Computed values

| compound | space group | theory | result |
|---|---|---|---|
| SrNi5In | R-3m | r2SCAN | mean Bader basin volume (Sr) 15.8 Å³; mean Bader basin volume (Ni) 13.8 Å³; mean Bader basin volume (In) 19.2 Å³ |
| NbRu2Cu | P4/mmm | r2SCAN | magnetisation 0.15 T; spin polarisation at Fermi level 15 % |
| SrPtSnSi2 | I4mm | HSE06 | theoretical band gap 0.0 eV |
| LaVN2 | C2 | r2SCAN | electrons per atom (filled shells, N 2p) 4.0; band centre from the Fermi level (filled shells, N 2p) -4.51 eV |